First-principles data

| Crystal | Space group | Theory | Remark | Bulk over shear modulus | Longitudinal sound speed [km/s] | Transverse sound speed [km/s] | Mean sound speed [km/s] | Debye temperature [K] | Minimum lattice thermal conductivity [W/(m K)] |
|---|---|---|---|---|---|---|---|---|---|
| PdCu3Zn4 | I4/mmm, No. 139 | DFT-r2SCAN | metallic, and in good metals electrons carry most of the heat | 3.25 | 4.68 | 2.18 | 2.46 | 312 | 0.92 |